Calculated properties

## Ru(0001) (clean surface), reaction Ru(tmm)(CO)3 → C7H5O3Ru* + H* (by C-H scission; Ru(tmm)(CO)3 = tricarbonyl(trimethylenemethane)ruthenium) at a full inhibitor layer of 1-hexene (bound by BuCHCH2 → C6H11* + ½ H2; 4.4 per nm²), less one molecule per cell,, supercell area of 1.57 nm²
r2SCAN+rVV10 results
remark: not checked against measurements
ΔE<sub>r</sub> for forming the adsorbed products from the non-interacting reactants: -0.87 eV

## Si(100)(2×1) saturated with one NH<sub>2</sub>/H pair per dimer (all NH<sub>2</sub> on one side of the row), reaction Si-H* + RuO4 → Si-(RuO4·H)*, supercell area of 1.18 nm²
HSE06-D3(BJ)//r2SCAN+rVV10 results
remark: not checked against measurements
energy change from isolated reactants to adsorbed products, surface annealed: -4.86 eV

## methylated amorphous SiO2 (a model of SiOCH), with 2.8 Si-CH3 and 1.4 OH per nm², reaction Ru(tmm)(CO)3 → Ru(tmm)(CO)2* + CO (Ru(tmm)(CO)3 = tricarbonyl(trimethylenemethane)ruthenium) at a full inhibitor layer of (tert-butyl)(dimethylamino)dimethylsilane (bound by SiMe2(tBu)(NMe2) + H* → SiC6H15* + C2H7N; 0.7 per nm²), 1.45 nm² cell
optB88-vdW//r2SCAN+rVV10 results
remark: not checked against measurements; one patch of a glass that a learned potential made; the slab may have a lower form
reaction energy from the separated reactants to the separated products: 1.09 eV

## clean NiSi(010) (Pnma setting, b the shortest axis), reaction Mo(CO)6 → Mo(CO)5* + CO*, supercell area of 1.13 nm²
optB88-vdW//r2SCAN+rVV10 results
remark: not checked against measurements; the slab has a lower form
ΔE<sub>r</sub> for forming the adsorbed products from the non-interacting reactants: -1.77 eV